Computed values

trigonal STeZn₂ (No. 156) by DFT (PBEsol) => volume per atom 24 Å³ per atom
rhombohedral C₅Hf₄Zr (No. 166), (0001) plane strained biaxially by -2% by PET-OMat-S (machine-learned potential) => volume per atom 12 Å³ per atom
monoclinic AsBrZn₂ (No. 3), (001) plane strained biaxially by +1.6% by PBE+D3(BJ) => volume per atom 23 Å³ per atom
tetragonal CdHg₄Te₅ (No. 119) by LAK => volume per atom 38 Å³ per atom
cubic AlAsCa₂O₆ (No. 225), pressure: 6 GPa by CHGNet 0.3.0 (machine-learned potential) => volume per atom 10 Å³ per atom
rhombohedral AlIn₃N₄ (No. 160) by GFN1-xTB (tight binding) => volume per atom 16 Å³ per atom
Sn3S4Se2 (P3m1) by DFT-LDA => volume per atom 23 Å³ per atom
tetragonal tungsten trisulphide (WS₃) (No. 129) by DFT (PBEsol) => volume per atom 29 Å³ per atom